DFT results

formula & system & method & remark & result \\
\hline
Cd-doped m-HfO$_2$ (P21/c), 9.38 cat% Cd, with 4.69% compensating O vacancies & fully relaxed, single Hf$_{29}$Cd$_3$O$_{61}$ SQS & r2SCAN+rVV10 & - & average QTAIM atomic charge of Cd 1.32 e; average QTAIM atomic charge of Hf 2.71 e; average QTAIM atomic charge of O -1.35 e \\
ZnF adsorbed on the Ru(0001) surface & - & rev-vdW-DF2 & - & Bader net charge Q$_{ads}$ -0.02 e; Δφ on adsorption at 1.02 nm² per adsorbate 0.98 eV; highest harmonic vibrational frequency of the adsorbate 618 cm⁻¹ \\
amorphous Al2O3 with 7.2 OH per nm² & C atom (in C12H31N4W; bonded to 3 H and C; one of 6 alike) of reacted W(NtBu)2(NMe2)2 (turned into C12H31N4W (with H from the slab, on O)), coverage 0.45 per nm² & PBEsol ΔSCF on r2SCAN+rVV10 geometries & its lab check passed, but had no case like this; one small patch, and a learned potential made the glass; the surface is metastable, as it has a lower form; other products may be lower & C 1s core ionization energy (relative to the vacuum level of the surface with no adsorbate, calibrated using one experimental peak) 290.23 eV \\
unsupported 4-cation-layer HfO$_2$ (111) slab cleaved from the monoclinic P21/c phase & pristine surface & one-shot HSE06 on r2SCAN+rVV10 orbitals and geometries & not checked against measurements & surface energy per unit area (mean of both faces) 1.35 J m⁻²; relative energy with the bulk monoclinic (P21/c) phase set to zero 513.7 meV per cation \\
the aqueous cleavage of the Si-O bond of Si(OSiH3)(OH)2-OSiH3 (a cluster model of SiO2) by F⁻ & 3 further explicit waters, etchant at 1 mol/L, associative path & DLPNO-CCSD(T)/CBS//B3LYP-D4 plus ωB97M-V/SMD solvation & this method missed its lab check; the change with temperature is unreliable & log₁₀(k$_{TST}$/s⁻¹) per bond (80 °C, [etchant] = 1 M) 0.4 \\
gaseous W(CO)5 & name: pentacarbonyltungsten & ωB97M-V//ωB97X-D3(BJ) & - & C 2p component of the MO hosting the attached electron after geometry relaxation of the anion 46 %; W 5d component of the MO hosting the attached electron after geometry relaxation of the anion 20 %; O 2p component of the MO hosting the attached electron after geometry relaxation of the anion 19 %; W 6s component of the MO hosting the attached electron after geometry relaxation of the anion 5 %; fraction of the relaxed anion's excess-electron orbital outside the occupied free-atom shells 7 %; RMS radius of the excess-electron orbital in the relaxed anion 2.2 Å \\
lanthanum-doped AlN, rocksalt phase, doping level 8.33% of cation sites & fully relaxed, single Al$_{44}$La$_4$N$_{48}$ SQS & HSE06 on r2SCAN+rVV10 geometries & not checked against measurements & valence-band-edge shift from the wurtzite phase, referenced to the anions 0.63 eV; CBM offset from the wurtzite phase with alignment at the anions -0.51 eV \\
gas-phase dissociative electron attachment e⁻ + AsH2(NEt2) → AsH(NEt2) + H⁻ & - & B2GP-PLYP-D3(BJ)//ωB97X-D3(BJ) & not checked against measurements & minimum energy thermochemically required for the reaction at 0 K 2.20 eV \\
amorphous In-Ga-Zn oxide (In:Ga:Zn = 1:1:2) & In atom (neighbours O at 2.04, 2.10, 2.10, 2.25 and 2.37 Å; nearest metal Ga at 2.97 Å; 2.33 Å from the defect) at an O vacancy (charge +1; the missing O was bonded to 1 In and 2 Ga; nearest metals Ga at 1.8 Å, Ga at 1.8 Å, In at 2.3 Å, Zn at 3.1 Å and Ga at 3.4 Å) & HSE06 on r2SCAN geometries & not checked against measurements; a learned potential made the glass; this method's Ga and In couplings were 30 to 70% too small in two measured radicals; the isotropic part lacks core polarization; this form is never the stable one in HSE06 & ¹¹⁵In Fermi contact hyperfine coupling -8.8 MHz; principal ¹¹⁵In hyperfine coupling constant of least magnitude 8.1 MHz; principal ¹¹⁵In hyperfine coupling constant of intermediate magnitude -16.3 MHz; ¹¹⁵In A-tensor principal value (largest by absolute value) -18.2 MHz \\
clean (100) facet of TiN & ordered monolayer of the thiol C12H10S (R-SH → RS* + ½ H2, R = biphenyl-4-yl), coverage 3.74 molecules nm⁻², 1 per surface cell & BEEF-vdW on rev-vdW-DF2 geometries & not checked against measurements & energy of reaction per attached molecule starting from the unfunctionalised substrate and the gas (negative if downhill) -1.37 eV; bare-surface work function Φ$_0$ 3.15 eV \\
amorphous In-Ga-Zn-O (In:Ga:Zn = 1:3:6) & nearest metal to an H on metal at an O vacancy holding two H (charge +2) & r²SCAN & such values missed their lab check; a learned potential made the glass; some sites aren't minima in HSE06; some sites include a lasting rearrangement of the glass & mean abs(C_Q) of ⁷¹Ga for 4 sites with Ga as that atom 19.4 MHz; min abs(C_Q) of ⁷¹Ga for 4 sites with Ga as that atom 11.1 MHz; maximum absolute ⁷¹Ga quadrupolar coupling constant C_Q among 4 sites where that atom is Ga 26.6 MHz; 1σ width of the distribution of ⁷¹Ga quadrupolar coupling magnitudes C_Q over 4 sites where that atom is gallium 6.4 MHz \\
amorphous oxide of In and Zn in the atomic ratio 1:1 & O atom (bonded to 3 In and 1 Zn; 3.50 Å from the defect) at an O vacancy (charge 0; the missing O was bonded to 3 In and 1 Zn; nearest metals Zn at 1.8 Å, In at 2.0 Å, In at 2.5 Å, In at 2.7 Å and Zn at 2.8 Å) & r²SCAN & not checked against measurements; a learned potential made the glass; with the core hole its sign may differ & initial-state O 1s core-level shift (CLS) from the mean O binding energy in the defect-free film -0.29 eV; ΔE$_B$(O 1s, initial state) with respect to the same site in the defect-free cell -0.13 eV \\
(111) face of bare copper & ordered monolayer of the sulfonic acid C10H5F17O3S (R-SO3H → RSO3* + ½ H2, R = 1H,1H,2H,2H-perfluorodecyl), coverage 3.64 molecules nm⁻², 2 per surface cell & optB88-vdW on rev-vdW-DF2 geometries & this kind of calculation missed its lab check; such changes were mostly too negative; noisy by about 0.05 eV & work function change upon coating 0.92 eV \\
titanium-doped ZrO$_2$, monoclinic P21/c polymorph, 6.25% cation-site doping & polar-phase (111) in-plane lattice, ε$_∥$ = -2%, this phase in its lowest-energy epitaxial orientation, single quasirandom Zr$_{30}$Ti$_2$O$_{64}$ supercell & r²SCAN & not checked against measurements; the monoclinic phase is strongly distorted & one third of the trace of the static dielectric tensor at fixed strain 23.4; strain-clamped static permittivity along the film normal, long axis at ~55° and twofold axis at ~55° to the normal, normal within its acute angle 21.5; orientationally averaged ε$_∞$ 4.93; smallest principal static relative permittivity, strain-clamped 17.1; intermediate principal component of the static permittivity tensor (clamped) 23.4; largest principal static dielectric constant at fixed strain 29.8 \\
gas-phase dissociative ionization e⁻ + ZnEt(OMe) → ZnEt⁺ + OCH3 + 2 e⁻ & - & ωB97M-V//ωB97X-D3(BJ) & not checked against measurements & minimum energy thermochemically required for the reaction at 0 K 10.59 eV \\
perovskite-type BaTiO$_3$ & (001) film coherently strained by -1% in plane, Cm space group & G0W0@PBEsol on r2SCAN+rVV10 geometries & not checked against measurements; functionals give different space groups & calculated bandgap 4.00 eV \\